{"compound": "one Si atom on free-standing monolayer 1H-WSe₂ with two Se vacancies, one in each face and as close as they can be", "method": "transition-state theory on r2SCAN+rVV10", "remark": "not checked against measurements; bonds of the sheet break open; only between two bound sites, not for getting free; leaving the opening costs more; rough, by a factor of ten or more; no tunnelling", "common logarithm of the rate per second of passage over the barrier through the sheet, from where it lands, at 25 °C": -17.0, "log10 of the attempt frequency in s⁻¹ for penetrating the sheet from the landing site, 25 °C": 12.9, "common logarithm of the rate per second of passage over the barrier through the sheet, from where it lands, at 400 °C": -0.3, "log10 of the attempt frequency in s⁻¹ for penetrating the sheet from the landing site, 400 °C": 12.9}
{"compound": "one O atom on free-standing graphene with a single C vacancy whose 3 rim atoms are replaced by N", "method": "transition-state theory on RPBE-D3(0) on r2SCAN+rVV10 geometries", "remark": "not checked against measurements; bonds of the sheet break open; rough, by a factor of ten or more; no tunnelling", "common logarithm of the rate per second of passage over the barrier through the sheet, from where it lands, at 25 °C": -29.0, "common logarithm of the rate per second of passage over the barrier through the sheet, from where it lands, at 400 °C": -5.8}
{"compound": "Ne/1H-WSe₂ (one Ne atom, free-standing monolayer, one top-side V_Se)", "method": "transition-state theory on HSE06-D3(BJ) on r2SCAN+rVV10 geometries", "remark": "not checked against measurements; bonds of the sheet break open; new bonds form within the sheet; rough, by a factor of ten or more; no tunnelling", "decadic logarithm of the sheet penetration rate (s⁻¹ per opening, from free gas at 1 bar, 25 °C)": -112.7, "decadic logarithm of the sheet penetration rate (s⁻¹ per opening, from free gas at 1 bar, 400 °C)": -46.4}
{"compound": "one Se atom on free-standing monolayer h-BN with a 21.8° tilt boundary of pentagons and heptagons, with N-N bonds", "system": "the relaxed defect's two sides differ, and one is called the upper", "method": "transition-state theory on RPBE-D3(0) on r2SCAN+rVV10 geometries", "remark": "not checked against measurements; bonds of the sheet break open; the atom probably desorbs more easily than it passes; rough, by a factor of ten or more; no tunnelling", "decadic log of the permeation rate constant (s⁻¹) from the landing site, approach from above, 25 °C": -49.6, "decadic log of the permeation rate constant (s⁻¹) from the landing site, approach from above, 400 °C": -15.0}
{"compound": "one B atom on free-standing monolayer 1H-MoS₂ with two S vacancies, one in each face and as close as they can be", "method": "transition-state theory on RPBE-D3(0) on r2SCAN+rVV10 geometries", "remark": "not checked against measurements; bonds of the sheet break open; only between two bound sites, not for getting free; leaving the opening costs more; rough, by a factor of ten or more; no tunnelling", "common logarithm of the rate per second of passage over the barrier through the sheet, from where it lands, at 25 °C": 1.0, "common logarithm of the rate per second of passage over the barrier through the sheet, from where it lands, at 400 °C": 7.7}
{"compound": "one Cl atom on free-standing monolayer 1H-WSe2 with one Se vacancy in the upper face", "method": "transition-state theory on RPBE-D3(0) on r2SCAN+rVV10 geometries", "remark": "not checked against measurements; bonds of the sheet break open; the atom probably desorbs more easily than it passes; rough, by a factor of ten or more; no tunnelling", "decadic log of the permeation rate constant (s⁻¹) from the landing site, approach from above, 25 °C": -101.0, "decadic log of the permeation rate constant (s⁻¹) from the landing site, approach from above, 400 °C": -37.7}
{"compound": "one Cl atom on free-standing monolayer 1H-WS₂ with two S vacancies, one in each face and as close as they can be", "method": "transition-state theory on RPBE-D3(0) on r2SCAN+rVV10 geometries", "remark": "not checked against measurements; bonds of the sheet break open; the atom probably desorbs more easily than it passes; rough, by a factor of ten or more; no tunnelling", "common logarithm of the rate per second of passage over the barrier through the sheet, from where it lands, at 25 °C": -54.5, "common logarithm of the rate per second of passage over the barrier through the sheet, from where it lands, at 400 °C": -17.2}